{"compound": "Sc₃MoO₆", "space_group": "R3̄, No. 148", "system": "(112̄0) face, O-terminated, with 2 Sc beneath, from the bulk band edges", "method": "HSE06", "ionisation energy [eV]": 5.0}
{"compound": "V₄SiSe₄S₄", "space_group": "F4̄3m, No. 216", "system": "(110) face, terminated by half a layer of Se₂S₂, with V, V₂SiSe₂S₂, V and Se₂S₂ beneath, from the bulk band edges", "method": "HSE06", "ionisation energy [eV]": 5.9}
{"compound": "NbMoO₄", "space_group": "Cmmm, No. 65", "system": "(010) face, O-terminated, with NbMoO₂ beneath, from the bulk band edges", "method": "r2SCAN+U", "ionisation energy [eV]": 5.4}
{"compound": "Sn₂Te₅", "space_group": "C2/m, No. 12", "system": "(201̄) face, Te-terminated, with Te and Sn beneath, from the bulk band edges", "method": "r2SCAN+rVV10", "ionisation energy [eV]": 4.7}